Computed values

TaMo2N3 (space group P-31m), neutral Mo vacancy (site 1 of 3), 36-atom cell, from the pure elements by MACE-MPA-0 (machine-learned potential) => formation enthalpy 0.7 eV